Task: estimate the r²SCAN result for monoclinic Mg7S2Se2Te3 [C2/m, #12].
Answer: mean distance from the Mg site to its 6 nearest neighbours 2.811 Å

Task: estimate the r²SCAN result for monoclinic Mg3Sn2Te5 [C2/m, #12].
Answer: mean distance from the Mg site to its 6 nearest neighbours 3.036 Å